- the reaction Rh(MeCp)(chd)(g) + 6 NH3(g) → Rh(s) + C6H6(g) + 6 HCN(g) + 21/2 H2(g), chd: 1,3-cyclohexadiene: ωB97M-V with measured sublimation enthalpies (remark: this method missed its lab check) enthalpy change of the reaction at 298 K 10.18 eV
- one V atom on free-standing monolayer h-BN with a Stone-Wales defect, where it lands from above: r²SCAN+rVV10 (remark: this method missed its lab check; the atom heals the defect) signed height from the midplane of the layer, positive above 1.11 angstrom
- amorphous Ga-Zn-O with Ga:Zn = 1:1, O atom (bonded to 4 Zn at 1.90 to 2.18 Å), undefected host, quenched structure no. 8: r²SCAN with semicore states (remark: such values missed their lab check; a learned potential made the glass) ¹⁷O QCC (C_Q) 3.07 MHz
- oxygen vacancy in amorphous In–Ga–Zn–O (In:Ga:Zn = 3:1:1), E_F − E_CBM = 0, Δμ = 0 with respect to ½O₂: HSE06 (relaxed in HSE06) (remark: a learned potential made the glass; not checked against measurements) standard deviation over samples of the lowest formation energy plus long-range migration barrier, charge +2 0.31 eV
- F- and NH-bearing β-Si₃N₄(0001) (6.0 and 6.0 per nm² respectively), recoil ejection of H from the surface, kick 50° from the outward normal at a random open azimuth to the H atom, which has 1 H-N bond to the surface and lies 0.45 Å below the highest atom, 1.50 nm² cell at 0 K: RPBE on r²SCAN geometries (remark: not checked against measurements) unrelaxed binding energy of H (cost of removal as a neutral atom, all atoms fixed) 4.76 eV
- heavily germanium-doped GaSb (F-43m, 1.1×10²¹ dopant atoms/cm³ on 6.25% of the antimony sites), periodic impurity array (q = 0), undoped r2SCAN+rVV10 latt. params., w/o SOC: LAK on r²SCAN geometries (remark: not checked against measurements) ratio of free-hole concentration to dopant concentration 1
- the reaction CHCOH* → CCOH* + H* on Al/Ru-terminated RuAl(110): harmonic transition-state theory on rev-vdW-DF2 (remark: this method missed its lab check on barriers) log10 k_fwd (s⁻¹) at 200 °C 5.3, log10 k_fwd (s⁻¹) at 300 °C 6.8, log10 k_fwd (s⁻¹) at 400 °C 7.9, log10 of the reverse rate coefficient in s⁻¹ per surface site at 300 °C, for unit coverages of the reacting species 7.2, log₁₀ of the surface reaction probability per collision from the gas phase at 300 °C 0.0
- reaction Ru(EtCp)2* → Ru(cyclo[C(CHCH3)CHCHCHCH])(EtCp)* + H* on Ru(0001) precovered with 7.5 CO per nm², slab area 1.59 × 10⁻¹⁴ cm² per cell: optB88-vdW//rev-vdW-DF2 (remark: the same calculation in rev-vdW-DF2 missed its lab check on clean surfaces' barriers; any barrier to entering the layer is left out) transition-state energy referenced to the vapor-phase reactant -1.20 eV
- amorphous InGaZnO_x (In/Ga/Zn molar ratio 1/2/1), O atom (bonded to 2 In and 2 Ga; 2.75 Å from the defect) at an O vacancy (charge 0; the missing O was bonded to 1 In and 2 Ga; nearest metals Ga at 1.5 Å, Ga at 1.8 Å, In at 2.9 Å, In at 2.9 Å and Zn at 3.2 Å): LAK on r²SCAN geometries (remark: such values missed their lab check; a learned potential made the glass) ¹⁷O QCC (C_Q) -2.40 MHz
- Ru2Al3 (I4/mmm), Fe migration by the vacancy mechanism, on Al's site, paired with a vacancy of Al, rich limits set by the pure elements or spontaneous vacancies, ignoring other compounds: PBEsol on r²SCAN geometries (remark: the same calculation in r2SCAN missed its lab check; an upper bound; diffusion in real samples may be far faster) activation energy for diffusion including vacancy formation in the ruthenium-rich limit 2.72 eV, activation energy for diffusion including vacancy formation in the aluminum-rich limit 3.84 eV
- α-quartz SiO₂ (P3₂21, trigonal), As_Si–S_O pair, charge 0, spin 1/2, about C1 symmetry, nucleus: Si with 4 O at 1.61 to 1.62 Å, 3.96 Å from the atom with the most spin: PBEsol on HSE06 geometries atomic spin population (Voronoi partitioning) 0.003 electrons
- transition state of the gas-phase abstraction Co(Me-amd)2 + H → Co(CH3NC(CH2)NCH3)(Me-amd) + H2, quintet path; Me-amd: N,N'-dimethylacetamidinate: ωB97X-D3(BJ) length of the C-H bond being cleaved 1.35 angstrom, bond order (Mayer) of the C–H bond undergoing cleavage 0.48, length of the forming H–H bond 0.94 angstrom, MBO(H–H) for the bond being formed 0.52
- entrance-channel complex for gas-phase formation of MoO(SiHCl₂)Cl₃ from MoOCl₄ and SiHCl by insertion, calculated as a singlet: r²SCAN-D4//ωB97X-D3(BJ) (remark: not checked against measurements) H − H(separated reactants) at 298 K -93.8 kJ/mol
- rutile (TiO₂), point defect Hᵢ, net magnetization 0 μB (q = +1), 1 μB (q = 0): DD-r²SCAN (remark: depends on the cell's size) ε(+/0) − E_v 3.21 eV, E_c − ε(+/0) 0.27 eV
- BN (F4̄3m, cubic), Be_B–Be_B pair, lowest-energy structure taken separately for each charge: HSEsol (remark: the spin is unsure; not checked against measurements) defect relaxation volume for q = 0 5.2 Å3, min. slope of formation energy vs. (001) biaxial tensile strain across orientational variants of the defect, charge 0 -247 meV/%, maximum dE_f/dε over defect orientations for biaxial tensile strain in the (001) plane, charge state 0 -128 meV/%, lowest slope of formation energy vs. tensile strain among defect orientations, uniaxial stress along [110], charge 0 -140 meV/%, rate of change of the formation energy with uniaxial-stress tensile strain along [110], q = 0, highest value over orientations 10 meV/%
- H-passivated Si(001)-2×1, neutral Al atom on Si's site, simulation box cross-sectional area: 2.36 nm2: RPBE//r²SCAN+rVV10 (remark: r2SCAN+rVV10 missed its lab check; a state is metallic, and so sensitive to the k-mesh) segregation energy from the ninth atomic layer to the top atomic layer (negative if favourable) -0.10 eV, E_seg(9→2), negative if favourable 0.00 eV, E_seg(9→3, between dimer rows), negative if favourable -0.27 eV, E_seg from layer 9 to layer 3 under a dimer row, negative if favourable 0.18 eV, ΔE_seg, 9th-to-4th-layer inter-row site, negative = favorable -0.12 eV, segregation energy from the ninth atomic layer to the fourth atomic layer (under a dimer row), negative if favorable 0.18 eV
- interstitial H near the interface between nitrided SiO₂ and the (112̄0) face of 4H-SiC, 3.7 Å into 4H-SiC from interface 1, bonded to 1 C + 1 Si at charge +1 and to 3 Si at charge -1: TASK (remark: one site in one model; the same calculation in HSE06 missed its lab check) +1/-1 trap level above the valence band edge of 4H-SiC 1.56 eV
- zinc-blende InP (F-43m), Si on In's site next to a vacancy of P, charge 0, atom: In with 3 P at 2.61 to 2.68 Å and 1 In at 3.04 Å, 2.0 Å from the defect: r²SCAN ΔSCF (remark: such values missed their lab check, which had only other elements; one k-point can split like atoms by about 0.3 eV) In 3d binding energy shift with respect to the pristine bulk -0.18 eV, initial-state contribution to the In 3d core-level shift relative to the perfect crystal 0.02 eV, ΔE_B(In 3d) due to final-state effects (vs. the pristine host) -0.20 eV
- the aqueous cleavage of the Si-H bond of SiH(GeH3)(OH)-H (a cluster model of SiGe) by HF2⁻, 3 further explicit waters, etchant at 1 mol/L, associative path: ωB97M-V/SMD//B3LYP-D4 (remark: this method missed its lab check; the change with temperature is unreliable) Gibbs free energy barrier at 80 °C (largest rise from the reactants or any preceding minimum) 67.9 kJ/mol, common logarithm of the transition-state theory (TST) rate per bond per second in 1 molar etchant at 80 °C 2.8
- layered h-GaN (constrained flat) with 18.8 cat.% Mg and charge-compensating nitrogen vacancies (6.25% of N sites), fully relaxed, single Ga₃₉Mg₉N₄₅ SQS: HSE06 on r²SCAN+rVV10 geometries (remark: this method missed its lab check; a structure wasn't relaxed in its final electronic state; a structure has almost no gap, so the k-mesh may be too coarse) calculated energy band gap (counting any defect levels) 0.2 eV
- single-layer MoS₂ loaded with 1.4 nm⁻² of added H, recoil ejection of SH from the surface, entire SH fragment knocked perpendicularly away from the surface, initially held by 3 S–Mo bonds with its S atom 1.06 Å lower than the highest atom, lateral cell area 1.40 nm², 0 K: r²SCAN molecular dynamics (remark: not checked against measurements) recoil energy threshold 3.34 eV, recoil-threshold to frozen-atom-removal energy ratio 1.11
- Be segregated at the Σ5 (310)[001] symmetric tilt grain boundary in fcc Cu, 1 solute atom per 0.81 nm²: RPBE (remark: only its sign in r2SCAN was checked against measurements) Rice-Wang embrittlement energy per solute atom, signed negative for embrittlers and positive for cohesion enhancers, solute at its lowest-energy site on either fracture surface 0.46 eV
- bromine loss from adsorbed SiBrN(CH₃)₂ (SiBrN(CH₃)₂* → SiN(CH₃)₂* + Br*) on the Si/Ti-terminated C54-TiSi₂(131) slab with bulk axes a < b < c: r²SCAN+rVV10//rev-vdW-DF2 (remark: not checked against measurements; a pose with a barely broken bond is lower) ΔE_rxn (species adsorbed separately) -1.34 eV
- InGaZnO₄:Ge (R3m, 25% substitution on the Zn site, [Ge] = 3.1×10²¹ cm⁻³), gallium and zinc occupying different crystal layers, neutral dopant superlattice, r2SCAN cell parameters of the undoped host, site symmetry m (C_s), SOC excluded: DFT-r2SCAN (remark: not checked against measurements; the host is distorted throughout the cell; the conduction band edge is ill-defined) doping-induced shift of the lowest level of the split conduction band edge -0.990 eV, unfolding weight of the lowest-energy CBM sublevel 47 %, shift of the second-lowest split CBM level upon doping 1.018 eV, unfolded spectral weight of the second-lowest component of the split conduction band minimum 44 %
- reaction Ir(Cp)* → Ir(cyclo[CCHCHCHCH])* + H* on Ir(100): optB88-vdW//rev-vdW-DF2 (remark: the same calculation in rev-vdW-DF2 missed its lab check) forward activation barrier from the adsorbed reactant 1.46 eV
- As vacancy with 2 added H near the interface of Al₂O₃ on Ga-terminated GaAs(001), 1.7 Å below interface 1 on the GaAs side, top Al₂O₃/cation-terminated GaAs(001) interface: TASK (remark: one site in one model; shallow levels aren't counted; includes a wider rearrangement of the stack) preferred charge state in the p-type limit (Fermi level at the GaAs VBM) 1 e, stable charge state at the CBM of GaAs -1 e
- O vacancy near the interface of HfO₂/SiO₂ on Si(001), 2.3 Å into amorphous SiO₂ from interface 3 (second SiO₂/HfO₂ interface), site bonded to 2 Si: TASK (remark: one site in one model; shallow levels aren't counted) defect charge stable across the Si bandgap 0.00 e
- corundum (Al₂O₃), vanadium incorporated on the Al sublattice, charge -1, spin 3/2, about C3 symmetry, nucleus: V with 6 O at 2.03 to 2.08 Å, part of the defect and with the most spin: DD-PBE0 on HSE06 geometries (remark: not checked against measurements) vanadium-51 quadrupolar coupling C_Q -0.56 MHz
- diamond-cubic Ge (Fd3̄m, cubic), In_Ge–Fᵢ pair, experimental cell, Q = 0, pseudo-Cs symmetry (strictly C1): DFT-HSE06 (remark: the cell may be too small) F-Ge bond distance at the defect in the 64-site cell with one k-point 1.839 angstrom
- aqueous SiF₃-OSiH₃ + HF₂⁻ reaction (Si–O cleavage, SiO₂ cluster model), 4 added explicit waters, c(etchant) = 1 mol/L, along the associative path: ωB97M-V/SMD//B3LYP-D4 (remark: this method missed its lab check) gas-phase electronic energy component of the Gibbs free energy of activation at 25 °C 40.7 kJ/mol, contribution of implicit solvation to the free energy of activation at 25 °C -2.7 kJ/mol, zero-point energy contribution to the Gibbs free energy of activation at 25 °C -5.9 kJ/mol, thermal enthalpy contribution to ΔG‡ at 25 °C 3.7 kJ/mol, activation entropy term −TΔS‡ at 25 °C -9.9 kJ/mol
- low-density a-InGaZnO₄ model with ρ = 4.75 g·cm⁻³, O atom (neighbours Ga at 1.77 Å (which has 4 O), Zn at 1.94 Å (4 O), Zn at 1.96 Å (3 O)), quenched structure 7, no defects, broadening of 1 eV, energy axis shifted so the ZnO peak matches experiment: r²SCAN with a full core hole (remark: not checked against measurements; a learned potential made the glass) X-ray absorption cross-section σ at O K-edge peak 1 of 3 0.86 Mb, σ_abs at O K-edge peak 2 of 3 0.99 Mb, O K-edge XAS peak height (absolute cross section, 3rd of 3 peaks) 0.79 Mb
- monoclinic ZrO2 (P21/c), C on O's site next to F on O's site, charge 0, spin 1/2, on the O site with 4 Zr at a mean 2.21 Å and the O site with 3 Zr at a mean 2.09 Å, about C1 symmetry, nucleus: Zr with 6 O at 2.07 to 2.33 Å and 1 C at 2.20 Å, 2.2 Å from the atom with the most spin: DFT-HSE06 (remark: this charge is never the stable one; the isotropic part is numerically unsure by about 3 MHz; the isotropic part lacks core polarization) ⁹¹Zr principal hyperfine coupling constant of smallest magnitude -1.37 MHz, zirconium-91 principal hyperfine coupling (intermediate in magnitude) -2.52 MHz, ⁹¹Zr principal hyperfine coupling constant of largest magnitude -9.85 MHz